| formula | space group | functional | cell volume per atom [Å^3/atom] |
|---|---|---|---|
| LuNi9Si4 | I4/mcm | PBE | 12.2 |